DFT results

Cd2 Ge2 Se1 Te3 [P3m1, #156] / r2SCAN+rVV10 / electronic DOS in a window of about ±0.2 eV centered on the Fermi energy: 0.215 states/eV per atom
C11b NbSi2 [I4/mmm], +2.25% shear strain between [100] and [001] / LDA / electronic DOS in a window of about ±0.2 eV centered on the Fermi energy: 0.317 states/eV per atom / average v_F: 6.714 10⁵ m/s / E_strain: 4.159 meV/atom / shear stress component: 4.231 GPa
Sn1 Zr1 [Cmcm, #63] / PBEsol / electronic DOS in a window of about ±0.2 eV centered on the Fermi energy: 0.444 states/eV per atom / average v_F: 3.409 10⁵ m/s
1T-PtSe2 [P-3m1], -1% uniaxial strain along [11-20] / HSE06+D3(BJ) / electronic DOS in a window of about ±0.2 eV centered on the Fermi energy: 0.056 states/eV per atom
Nb5 Pd1 Ta1 Ti1 [Immm, #71], -1.2% strain applied along the [100] axis / r2SCAN / electronic DOS in a window of about ±0.2 eV centered on the Fermi energy: 1.244 states/eV per atom / E_strain: 0.823 meV/atom / σ (uniaxial, tension positive): -1.450 GPa
Ga1 Ni1 Zr1 [P-62m, #189] / PBEsol / electronic DOS in a window of about ±0.2 eV centered on the Fermi energy: 0.424 states/eV per atom
Cu1 La2 Ni4 Si3 [P-4m2, #115], -1% equibiaxial strain in (110) / LDA / electronic DOS in a window of about ±0.2 eV centered on the Fermi energy: 0.693 states/eV per atom
V3 W5 [Cmmm, #65] / LAK (remark: doubtful) / electronic DOS in a window of about ±0.2 eV centered on the Fermi energy: 0.664 states/eV per atom
Ni1 Pt6 Ru1 [P4/mmm, #123], at the lattice parameters of RuIr6Ni / PBEsol / electronic DOS in a window of about ±0.2 eV centered on the Fermi energy: 1.487 states/eV per atom / spin polarization near the Fermi level: -6.31 % / shear modulus (VRH average): 129.6 GPa / polycrystalline Young's modulus (Hill): 348.2 GPa / single-crystal elastic constant C11: 504.5 GPa / single-crystal elastic constant C12: 311.1 GPa
Fe4 Si3 Ti1 [P4/mmm, #123], under biaxial strain of +2% in the (001) plane, other dimensions fixed / TPSS / electronic DOS in a window of about ±0.2 eV centered on the Fermi energy: 0.198 states/eV per atom
Pt1 S6 V2 [C2/m, #12], +2% strain applied along the [010] axis / SOGGA11 / electronic DOS in a window of about ±0.2 eV centered on the Fermi energy: 0.196 states/eV per atom
Ni1 W1 [Pm-3m, #221], at the lattice parameters of NiMn / r2SCAN / electronic DOS in a window of about ±0.2 eV centered on the Fermi energy: 1.232 states/eV per atom / average v_F: 3.486 10⁵ m/s / largest local magnetic moment (spin contribution): 0.045 μ_B
Ca2Ni3Ga [R-3m] / HSE06 / electronic DOS in a window of about ±0.2 eV centered on the Fermi energy: 0.388 states/eV per atom
Ag3 Au1 La1 Si2 [Amm2, #38] / PBEsol (remark: doubtful: the k-mesh, or the interpolation on it, may be too coarse) / electronic DOS in a window of about ±0.2 eV centered on the Fermi energy: 0.319 states/eV per atom
CoTi2Si2 [C2/m] / LDA / electronic DOS in a window of about ±0.2 eV centered on the Fermi energy: 0.780 states/eV per atom
Al4 Cu1 La2 Pt1 [Amm2, #38] / PBEsol / electronic DOS in a window of about ±0.2 eV centered on the Fermi energy: 0.393 states/eV per atom / shear modulus (VRH average): 42.58 GPa / polycrystalline Young's modulus (Hill): 109.3 GPa / polycrystalline Poisson's ratio ν (Hill average): 0.283 / longitudinal wave velocity of the polycrystalline aggregate: 4.629 km s⁻¹ / isotropic aggregate V_S: 2.544 km s⁻¹
Au1 Rh8 [I4/mmm, #139], -3% equibiaxial strain in (001) / LDA / electronic DOS in a window of about ±0.2 eV centered on the Fermi energy: 1.538 states/eV per atom
Ag3 Co2 Ru1 [P3m1, #156] / LDA / electronic DOS in a window of about ±0.2 eV centered on the Fermi energy: 0.998 states/eV per atom / spin polarization near the Fermi level: -27.90 % / largest local magnetic moment (spin contribution): 1.706 μ_B
Ni4 Re1 Y1 [F-43m, #216], at the lattice parameters of YMnNi4 / PBEsol / electronic DOS in a window of about ±0.2 eV centered on the Fermi energy: 1.255 states/eV per atom / spin polarization near the Fermi level: -1.60 % / largest local magnetic moment (spin contribution): 1.373 μ_B
Ge2 Ir1 Ni2 W1 [P4mm, #99] / HSE06 / electronic DOS in a window of about ±0.2 eV centered on the Fermi energy: 0.478 states/eV per atom
Ba1 Cu1 Ga2 [Cmcm, #63] / r2SCAN+SOC / electronic DOS in a window of about ±0.2 eV centered on the Fermi energy: 0.413 states/eV per atom
Cu3 Ni1 S2 Se2 [Cmm2, #35] / BEEF-vdW / electronic DOS in a window of about ±0.2 eV centered on the Fermi energy: 0.788 states/eV per atom
Ta2 Ti3 [C2/m, #12] / r2SCAN / electronic DOS in a window of about ±0.2 eV centered on the Fermi energy: 1.802 states/eV per atom
SrAuGe2 [Cmcm], +2% biaxial strain in the (001) plane, other dimensions held / r2SCAN / electronic DOS in a window of about ±0.2 eV centered on the Fermi energy: 0.355 states/eV per atom / E_strain: 7.120 meV/atom / average in-plane stress (tensile positive): 2.582 GPa
Nb3 Pt2 [P63/mmc, #194], at the lattice parameters of Mo3Pt2 / PBEsol+SOC / electronic DOS in a window of about ±0.2 eV centered on the Fermi energy: 0.838 states/eV per atom
Co3 Ge3 Pd1 Si1 [Cm, #8] / HISS / electronic DOS in a window of about ±0.2 eV centered on the Fermi energy: 0.209 states/eV per atom
N3 Nb3 Ti1 [Immm, #71] / PBEsol / electronic DOS in a window of about ±0.2 eV centered on the Fermi energy: 0.464 states/eV per atom
Cu4 Nb2 Ti3 [P-3m1, #164] / vdW-DF-cx / electronic DOS in a window of about ±0.2 eV centered on the Fermi energy: 1.396 states/eV per atom
La1 Po1 [Fm-3m, #225] / PBEsol / electronic DOS in a window of about ±0.2 eV centered on the Fermi energy: 0.764 states/eV per atom / average v_F: 5.952 10⁵ m/s / shear modulus (VRH average): 19.26 GPa / polycrystalline Young's modulus (Hill): 51.74 GPa / single-crystal elastic constant C11: 143.5 GPa / single-crystal elastic constant C12: 10.60 GPa
Ag3 Nb1 [P4/nmm, #129], -1% strain applied along the [001] axis / LDA / electronic DOS in a window of about ±0.2 eV centered on the Fermi energy: 0.426 states/eV per atom / E_strain: 0.646 meV/atom / σ (uniaxial, tension positive): -1.261 GPa
Ag1 Cu1 Hg1 Pb1 S4 [I-4, #82] / WC / electronic DOS in a window of about ±0.2 eV centered on the Fermi energy: 0.183 states/eV per atom
Pt5Sn2 [P4/mmm], -1% uniaxial strain along [110] / PBEsol / electronic DOS in a window of about ±0.2 eV centered on the Fermi energy: 0.199 states/eV per atom / E_strain: 1.239 meV/atom / σ (uniaxial, tension positive): -2.259 GPa